formula; space group; case; theory; result
CaB2C14; Cmm2; -; r²SCAN, at 300 K with vibrations; phonon-corrected volume V at 300 K from the r2SCAN meta-GGA 11.40 Å^3/atom
Sn3As4; P-43m; temperature: 900, bands: hse06, carriers: holes, doping: 19; perturbation theory (r²SCAN); high-frequency dielectric constant used as input to AMSET 15.2
In2Al3BiSb4; R3m; wavelength: 980, thickness: 1000, diameter: 20, bias: 1, gap: HSE06, bands: hse06; HSE06, with r²SCAN's spin-orbit correction; calculated photodiode band gap 0.82 eV
BeS2; Pa-3; (210) surface; r2SCAN meta-GGA; VBM depth below vacuum 5.98 eV
CaZn; Pm-3m; spin-orbit: if heavy; phonons alone in r²SCAN, at 300 K; "r2SCAN electron-phonon resistivity at 300 K, SOC-corrected where applicable 14.15 μΩ-cm; conduction-electron mean free path at 300 K calculated with r2SCAN plus any correction for spin-orbit interaction 7.5 nm"
tristrontium tellurate (Sr3TeO6); P21/c; -; r²SCANh; calculated energy band gap 5.09 eV
Sr2LaBiAlO4; P4/nmm; -; r2SCAN meta-GGA; "width of the transparency window above the lowest plasmon 1.05 eV; hyperbolic bandwidth 1.68 eV; C* value in CIELAB colour space 35; CIE L* 43; CIELAB a* 35; CIELAB b* 0.0"
Mg2HfZr3N6; P3m1; -; r2SCAN meta-GGA; "Ep,mid/Ep,max of the three principal plasma energies 1; flat-surface solar absorptance 63 %; visible light transmittance of a film 200 nm thick 9 %; LSPR quality factor −ε′/ε″ (λ = 555 nm) 0.00; reflectance at 555 nm 17 %; reflectance difference between polarizations at 555 nm 0 points"
silver chromium disulfide (AgCrS2); R3m; -; r2SCAN meta-GGA; bulk modulus B0 84 GPa
Pd6Zn5; I4/mmm; (001) surface; r2SCAN meta-GGA; E_surf 1.55 J/m2
Ta2WSb(110) surface; P42/mmc; -; r²SCAN+rVV10; E_surf 2.13 J/m2
Mg2Zn3O8H8Br6; P-1; -; r²SCAN+rVV10; calculated Kane energy at the minimum direct band gap 0.14 eV